First-principles data

MnMo2B2 [P4/mbm, tetragonal] / r2SCAN / G: 191 GPa / Young's modulus E: 467 GPa
Be15Co8Hf6 [Fm-3m, cubic] / r2SCAN / G: 99 GPa / Young's modulus E: 238 GPa
Cu2SrBaO4 [P4/mmm, tetragonal] / r2SCAN / G: 68 GPa / Young's modulus E: 172 GPa
GaIn3O6 [Ia-3, cubic] / r2SCAN / G: 72 GPa / Young's modulus E: 190 GPa
SrRbCl3 [Pm-3m, cubic] / r2SCAN / G: 11 GPa / Young's modulus E: 28 GPa
MoTiZr [Imma, orthorhombic] / r2SCAN / G: 37 GPa / Young's modulus E: 101 GPa
CrPdSbO6 [P42nm, tetragonal] / r2SCAN+U / G: 90 GPa / Young's modulus E: 238 GPa
Pd2AuCd8 [Immm] / r2SCAN / G: 22 GPa / Young's modulus E: 62 GPa
KMgP [P4/nmm] / r2SCAN / G: 22 GPa / Young's modulus E: 54 GPa
SrRbI3 [Cmcm, orthorhombic] / r2SCAN / G: 6 GPa / Young's modulus E: 16 GPa
TaO5P [P212121, orthorhombic], spin polarisation off / r2SCAN+U+rVV10 / G: 60 GPa / Young's modulus E: 137 GPa
SrRbBr3 [Cmcm, orthorhombic] / r2SCAN+rVV10 / G: 8 GPa / Young's modulus E: 22 GPa